First-principles data

MACE-MPA-0 (machine-learned potential) run on Ru6Al5Ge (Cmmm) finished: formation energy = -0.63 eV/atom
r2SCAN run on La2Rh4Si4ON (P4/nmm), 2:2 superlattice finished: formation energy = -1.43 eV/atom
LDA run on GePbC (I41md) (remark: doubtful: it includes the strain energy of another functional's geometry) finished: formation energy = 1.01 eV/atom
r2SCAN run on Sr3Ca3SeTeS4 (C2), 2:2 superlattice finished: formation energy = -2.32 eV/atom
r2SCAN run on PdCuTe2Se2 (P2/m), 3 + 3 superlattice finished: formation energy = -0.14 eV/atom
vdW-DF2 run on FrCsPtH2 (P4/nmm), 4 + 4 superlattice finished: formation energy = -0.43 eV/atom
r2SCAN run on La2Rh2Pd2BiSbAs2 (P21/m), 2 + 2 superlattice finished: formation energy = -1.00 eV/atom
PBEsol run on YCu3AsP (P-3m1), 2:2 superlattice finished: formation energy = -0.56 eV/atom
SCAN+rVV10 run on RbTlK2Cd2O4 (P4mm), 1:1 superlattice (remark: doubtful: it includes the strain energy of another functional's geometry) finished: formation energy = -1.09 eV/atom
PBEsol run on TaNbPd (P4/mbm), 1:1 superlattice finished: formation energy = -0.10 eV/atom
PET-MAD-S 1.6 (machine-learned potential) run on HfNbSi2C4 (Pm), 2:2 superlattice finished: formation energy = -0.16 eV/atom
PET-OMat-S (machine-learned potential) run on CeIrSi (I41md) finished: formation energy = -0.94 eV/atom